DFT results

crystal  space group  system  functional  remark  result  experimental value
F6 K1 Ti1 Tl1  P3m1, no. 156  -  HSEsol  doubtful: it includes the strain energy of another functional's geometry  excess enthalpy over a mechanical mixture of P-3m1 K2TiF6 and P-3m1 Tl2TiF6 5.095 meV per atom  -
In2AlGaAs3Sb  Pm  -  PBEsol  doubtful  shear modulus (VRH average) 28.19 GPa; E_VRH 72.57 GPa; Poisson's ratio (Voigt–Reuss–Hill average) 0.287; HV (empirical estimate) 4.256 GPa; longitudinal sound speed in the polycrystalline material 4.253 km/s; shear sound speed (polycrystalline) 2.324 km/s  -
Ga1 In3 O6  R3, no. 146  -  PBEsol  -  lattice parameter a 5.387 Å; lattice parameter c 14.22 Å  -
C1 Si1  Imm2, no. 44  neutral vacancy on the C sublattice (V_C), biaxially strained by -3% in the (110) plane, cell of 32 atoms  PBEsol  -  mean radial displacement of the defect's first coordination shell (positive outward) -0.058 Å; maximum host-atom displacement 0.139 Å  -
Bi1 Li2 Nb1 O6(11-20) slab  R-3, no. 148  7.8 Å thick layer  MACE-MPA-0+D3(BJ) (machine-learned potential)  -  E_surf 1.0 J m-2  -
Ge1 Mo1 Si3 W1  Amm2, no. 38  -  PBEsol  -  average volume per atom 14 Å³ per atom  -
S1 Se1 W1  Pm, no. 6  freestanding sheet, thickness of 2 layers  r2SCAN+D3(BJ)-ATM  doubtful  conduction band minimum below the vacuum level 3.8 eV  -
Mo2 S1 Te3  Imm2, no. 44  Te-site Bi (Bi_Te) (site 3 of 3), doped with 16.7% bismuth  rev-vdW-DF2  doubtful  net magnetic moment of the simulation cell (spin only) 0.102 μ_B; maximum atom-resolved spin moment 0.031 μ_B  -
Hf4ZrN5  R-3m  neutral C interstitial, 30-atom cell  PBEsol  -  maximum host-atom displacement 1.310 Å  -
S1 Se1 Zn2  P63mc, no. 186  -  PBEsol  -  average volume per atom 21 Å³ per atom  -
monteponite (CdO)  -  (110)-oriented surface, 6.7 Å thick layer  WC  doubtful: it includes the strain energy of another functional's geometry  E_surf 1.3 J m-2  CdO (Fm-3m): mean surface energy = 0.5 J/m² (rough surface enthalpy from heat of dissolution of powder, heat of solution calorimetry)
Ca1 Hg3 Sr2  P-3m1, no. 164  -  PBEsol  -  bulk resistivity × MFP, c direction 13.99 10⁻¹⁶ Ω m²; excess enthalpy over a mechanical mixture of Pm-3m SrHg and Pm-3m CaHg 12.25 meV per atom  -
Co2 Pd4 Si3(010) slab  Amm2, no. 38  15.5 Å thick layer  PBEsol  -  mean nearest-neighbour distance 2.333 Å; separation of the film's two opposite outermost atomic planes 14.30 Å; minimum distance between any two atoms 2.253 Å  -
3R-MoS2  R3m, no. 160  freestanding sheet, thickness of 2 layers  rev-vdW-DF2  -  calculated minimum direct band gap 1.681 eV  -
Hf2 S6 Zr1  R-3, no. 148  freestanding sheet, 1 monolayer  LDA  -  conduction band minimum below the vacuum level 5.4 eV  -
Mg1 Te3 Zn2(100) slab  Imm2, no. 44  6.5 Å thick layer  HSE06@PBE  -  E_vac − E_VBM 5.9 eV  -
Sb2 Te3  Pnma, no. 62  neutral native Sb interstitial (Sb_i), 40-atom host supercell, Sb-rich regime  r2SCAN+rVV10  doubtful: it includes the strain energy of another functional's geometry  energy of formation 2.1 eV  -
Ga4Te2SeS  P3m1  -  PBEsol+D3(BJ)  doubtful: it includes the strain energy of another functional's geometry  E_form -0.4 eV atom⁻¹  -
B2 Ca1 O6 Pt1  R-3, no. 148  B-site Si (Si_B), doped with 12.5% silicon  PBEsol  -  calculated largest energy gap near the Fermi level 1.625 eV; calculated energy gap between occupied and unoccupied states 0.000 eV  -
Mg3 P2(111) slab  Pn-3m, no. 224  13.8 Å thick layer  HSE06@PBE  -  calculated minimum direct band gap 2.059 eV  bulk Mg3 P2 (Ia-3): band gap = 1.6 eV (approximate value)
L12 CeAl3(111) slab  -  9.9 Å thick layer  PBEsol  doubtful  density of states within about 0.2 eV of the Fermi energy 1.661 states/eV per atom  -
Al1 Sb2 Sc1  R3m, no. 160  neutral Al-on-Sb antisite (Al_Sb) (next to 3 Al and 1 Sc), 28-atom cell, chemical potentials of the pure elements  PET-OMat-S (machine-learned potential)  -  energy of formation 2.3 eV  -
Si3 Sn1  P-3m1, no. 164  -  r2SCAN  -  calculated energy gap between occupied and unoccupied states 0.170 eV  -
low cristobalite (SiO2)  -  -  PBEsol  -  calculated energy band gap 5.6 eV  SiO2 (quartz, P3121): band gap = 9.0 eV (approximate)
Br4 Mo1 O4 W1  Pm, no. 6  -  optB88-vdW  -  calculated minimum direct band gap 0.776 eV  -
Ag3 Br4 Li1(010) slab  C2/m, no. 12  6.1 Å thick layer  PBE  -  conduction band minimum below the vacuum level 4.2 eV  -
CrOCl  Pmmn  sheet, 2 layers  LDA+U  -  calculated energy band gap 1.2 eV  bulk CrOCl (Pmmn): band gap = 3.2 eV
O4 Sc1 Ta1  C2/c, no. 15  -  PBE  -  lattice parameter a 6.800 Å; cell parameter along the b axis 10.77 Å; lattice parameter c 4.957 Å  -
HfZr2C3  Immm  -  r2SCAN  -  density of states within about 0.4 eV of the Fermi energy 0.136 states/eV per atom  -
WC-type NbN(11-20) slab  P-6m2, no. 187  8.9 Å thick layer  WC  doubtful: it includes the strain energy of another functional's geometry  E_surf 3.2 J m-2  -
Cd1 Hg1 Se1 Te1(11-20) slab  P3m1, no. 156  4.5 Å thick layer  LDA  -  E_vac − E_VBM 5.7 eV  -
beta-FeB(001) slab  Pnma, no. 62  9.9 Å thick layer  PBEsol  -  mean nearest-neighbour distance 1.918 Å; separation of the film's two opposite outermost atomic planes 8.917 Å; minimum distance between any two atoms 1.684 Å  -